Calculated properties

monoclinic NiPt$_{2}$Ir$_{3}$ in C2/m, #12
functional: DFT (PBEsol)
bulk modulus K: 325 GPa

orthorhombic Ag$_{3}$TeSe$_{4}$ in Cmmm, #65, +1% [001] uniaxial strain
functional: DFT (LDA)
remark: doubtful
D(E) averaged from about 0.4 eV below to about 0.4 eV above E$_{F}$: 0.462 states/eV per atom

tetragonal MgPb$_{2}$Si$_{2}$O$_{7}$ in P$\bar{4}$2$_{1}$m, #113
functional: SevenNet-0 (machine-learned potential)
atomic volume: 14.8 Å^3/atom

orthorhombic Sn$_{8}$Se$_{5}$STe$_{2}$ in F222, #22, lattice fixed to that of Pb$_{8}$Se$_{5}$STe$_{2}$
functional: DFT (LDA)
theoretical E$_{gap}$: 0.00 eV